DFT results

Compound & Symmetry & System & Method & Result \\
\hline
Rh3S8 & R-3 & neutral point defect S_{i}, 33-site supercell, μ_Rh at the Rh-rich limit & PET-OMat-S (machine-learned potential) & defect formation energy 3.7 eV \\
Ni7Pt2FeMn2 & Cmmm & neutral point defect Fe_{Pt}, 24-atom supercell & HSE06 & D(E) averaged from about 0.4 eV below to about 0.4 eV above E_F 0.206 states/eV per atom; spin polarisation of the electronic states near the Fermi level -0.81 %; net spin magnetic moment per cell 37.87 μ_B; largest atomic spin magnetic moment 4.048 μ_B \\